Simulation summary

* Ar2CsF6P in Fm-3m: r2SCAN0 theoretical lowest direct bandgap 11.15 eV, calculated density 2.95 g/cm³, decomposition energy (negative if stable) 20 meV per atom
* F6Mn3Rb2 in R-3m: r2SCAN+U (remark: the magnetic order is undecided) magnetic moment 0.0 Bohr magnetons per atom
* Fe3Al2Si3 in P-1: r²SCAN ΔEf -0.3 eV atom⁻¹
* ordered Li2Zr0.5Ti0.5N2 in Cm: HSE average volume per atom 9 Å³ per atom
* ScPdIn in P-62m: r²SCAN calculated density 7.63 g/cm³, decomposition energy (negative if stable) -23 meV per atom, crystal binding energy relative to isolated atoms 4.32 eV atom⁻¹, total density of states (TDOS) at EF 0.68 per eV per atom
* Li5Mg2N6Tm3 in C2: r²SCAN (remark: 4f moments left out) magnetic moment 0.0 Bohr magnetons per atom
* manganese(II) oxide (MnO) in C2/m: r²SCAN magnetic moment 0.0 Bohr magnetons per atom
* Sr3Ni2O6 in C2/m: r2SCAN+U calculated density 5.44 g/cm³, decomposition energy (negative if stable) 49 meV per atom, total density of states (TDOS) at EF 0.15 per eV per atom
* BBO (BaB2O4) in C2: HSE theoretical lowest direct bandgap 6.46 eV
* FeMn2P in I-4: r²SCAN average volume per atom 12 Å³ per atom
* Fe3IrP8 in P2/m: r²SCAN ΔEf -0.5 eV atom⁻¹
* FeMnPd2Pt in I4_1/amd: r²SCAN average volume per atom 14 Å³ per atom